rev-vdW-DF2 predicts that 1L-GaS on polar 1L-Ga₂Te₃ (α-In₂Se₃ type) (2×2 on √3×√3 cells, rotated by 30°, the polar layer strained to fit, as the polar layer's dipole switches from away from GaS to toward it) (remark: not checked against measurements) has a change in the electrostatic potential step (vacuum above minus below) of 1.352 V, a change in the conduction band offset (GaS's edge minus the polar layer's) of -0.685 eV and a change in the mean electrostatic potential at GaS's atoms relative to the polar layer's of 0.647 V.
rev-vdW-DF2 gives a ZrSe₂/CuBiP₂Se₆ heterostructure (monolayer on polar monolayer) (√3×√3 on 1×1 cells, rotated by 30°, the polar layer strained to fit, as the polar layer's dipole switches from away from ZrSe2 to toward it) (remark: not checked against measurements) a change in the electrostatic potential step (vacuum above minus below) of 0.618 V, a change in the conduction band offset (ZrSe2's edge minus the polar layer's) of -0.331 eV and a change in the mean electrostatic potential at ZrSe2's atoms relative to the polar layer's of 0.311 V.
optB86b-vdW predicts that a ZrS₂/CuGaP₂Se₆ heterostructure (monolayer on polar monolayer) (√3×√3 on 1×1 cells, rotated by 30°, the polar layer strained to fit, as the polar layer's dipole switches from away from ZrS2 to toward it) (remark: not checked against measurements) has a change in the electrostatic potential step (vacuum above minus below) of 0.561 V, a change in the valence band offset (ZrS2's edge minus the polar layer's) of -0.235 eV, a change in the conduction band offset (ZrS2's edge minus the polar layer's) of -0.289 eV and a change in the mean electrostatic potential at ZrS2's atoms relative to the polar layer's of 0.255 V.
rev-vdW-DF2 gives a heterobilayer of Bi₂Se₃ stacked on polar α-In₂Se₃ (1×1 on 1×1 cells, the polar layer strained to fit, as the polar layer's dipole switches from away from Bi2Se3 to toward it) (remark: not checked against measurements) a change in the electrostatic potential step (vacuum above minus below) of 2.085 V.